Computed values

When YNiAuZn (R3m) (on the lattice of YNiCuZn) is calculated with HSE06 hybrid DFT, the lowest Γ-point phonon frequency excluding acoustic modes (imaginary reported as negative) is 99.05 cm⁻¹.

We ran HSE06 hybrid DFT on Nb2Pd (I4/mcm) (-2.4% biaxial strain in the (001) plane, other dimensions held) and found that its lowest Γ-point phonon frequency excluding acoustic modes (imaginary reported as negative) is 78.05 cm⁻¹.

We ran HSE06 hybrid DFT on L21 Co2FeAl (under biaxial strain of -1% in the (001) plane) and found that its lowest Γ-point phonon frequency excluding acoustic modes (imaginary reported as negative) is 239.4 cm⁻¹.

When monoclinic SrScS2Cl (C2/m, monoclinic) is calculated with PET-MAD-S 1.6 (machine-learned potential), the lowest Γ-point phonon frequency excluding acoustic modes (imaginary reported as negative) is -44.45 cm⁻¹.

We ran HSE06 hybrid DFT on tetragonal Ga3BN2P2 (P-4m2, tetragonal) and found that its lowest Γ-point phonon frequency excluding acoustic modes (imaginary reported as negative) is 124.5 cm⁻¹.

When monoclinic Sn2PtS3Se3 (Cm, monoclinic) (under biaxial strain of +2% in the (001) plane) is calculated with rVV10, the lowest Γ-point phonon frequency excluding acoustic modes (imaginary reported as negative) is 53.92 cm⁻¹.

When orthorhombic SrIn2O4 (Pnma, orthorhombic) (under biaxial strain of +1.6% in the (001) plane) is calculated with r2SCAN meta-GGA, the lowest Γ-point phonon frequency excluding acoustic modes (imaginary reported as negative) is 66.93 cm⁻¹, the average high-frequency dielectric constant is 4.226 and the static refractive index n(0) averaged over directions is 2.056.

We ran DFT (PBEsol) on tetragonal Hf5In (P4/mmm, tetragonal) and found that its lowest Γ-point phonon frequency excluding acoustic modes (imaginary reported as negative) is 70.82 cm⁻¹.

When rhombohedral MgHgSeTe (R3m, rhombohedral) is calculated with DFT (PBEsol), the lowest Γ-point phonon frequency excluding acoustic modes (imaginary reported as negative) is 29.84 cm⁻¹.

When tetragonal MoIr5Al4 (P4/mmm, tetragonal) is calculated with PET-OMAD-S (machine-learned potential), the lowest Γ-point phonon frequency excluding acoustic modes (imaginary reported as negative) is 61.30 cm⁻¹.

We ran HSE06 hybrid DFT on tetragonal LaScP2 (P4/mmm, tetragonal) and found that its lowest Γ-point phonon frequency excluding acoustic modes (imaginary reported as negative) is -31.91 cm⁻¹.

We ran r2SCAN meta-GGA on trigonal Co2In3 (P-3m1, trigonal) and found that its lowest Γ-point phonon frequency excluding acoustic modes (imaginary reported as negative) is 93.54 cm⁻¹.

When rhombohedral NaZr2PTe2 (R-3m, rhombohedral) (in the NaZr2AsTe2 lattice) is calculated with MACE-MPA-0 (machine-learned potential), the lowest Γ-point phonon frequency excluding acoustic modes (imaginary reported as negative) is 68.88 cm⁻¹.

We ran DFT (PBEsol) on Cu2HgGeTe2SSe (Cm) (+1.2% uniaxial strain along [001]) and found that its lowest Γ-point phonon frequency excluding acoustic modes (imaginary reported as negative) is 30.92 cm⁻¹.

When hexagonal NaBrF2 (P63/mmc, hexagonal) is calculated with PET-MAD-S 1.6+D3(BJ) (machine-learned potential), the lowest Γ-point phonon frequency excluding acoustic modes (imaginary reported as negative) is -46.89 cm⁻¹.

When tetragonal K2GeMoN4 (I-4, tetragonal) is calculated with r2SCAN meta-GGA, the lowest Γ-point phonon frequency excluding acoustic modes (imaginary reported as negative) is 85.01 cm⁻¹.